crystal & space group & case & functional & remark & result & expt. \\
\hline
C$_2$TaV$_2$ & R-3m, no. 166 & +1.6% biaxial strain parallel to (11-20) & r²SCAN & - & density of states within about 0.2 eV of the Fermi level 0.526 states/eV per atom; energy relative to the unstrained cell 9.345 meV/atom; mean in-plane stress, positive in tension 8.300 GPa & - \\
MoPdS4 & P21/c & - & SevenNet-0 (machine-learned potential) & - & volume 17.2 Å³ per atom & - \\
tin antimonide (SnSb) & R3m, no. 160 & - & optB88-vdW & - & calculated band gap 0.00 eV & SnSb (phase not stated): band gap = 0 eV (a metal, no gap) \\
Cd$_3$Hg$_2$SSe$_4$ & R3m, no. 160 & +2% axial strain in the [0001] direction & r²SCAN & - & volume 28.7 Å³ per atom & - \\
sodium hydroselenide (NaHSe) & P2$_1$/m, no. 11 & - & HSE06 & doubtful & hole mass (harmonic mean over directions) 0.682 m_e & - \\
Au$_2$CeP$_2$ & I4/mmm, no. 139 & - & PBEsol & - & density 10.78 g/cm³; mean distance to the nearest neighbour 2.587 Å; lattice constant a 3.958 Å; lattice constant c 11.72 Å; mean distance from the Au site to its 4 nearest neighbours 2.664 Å & - \\
Al$_2$Ta & P6$_4$22, no. 181 & - & PET-MAD-S 1.6 (machine-learned potential) & - & volume 16.4 Å³ per atom & - \\
Ag$_2$Cl$_6$Sn & R-3, no. 148 & -3% biaxial strain parallel to (0001) & r2SCAN+D3(BJ) & doubtful & longest distance from Cl to its first shell of neighbours 2.964 Å & - \\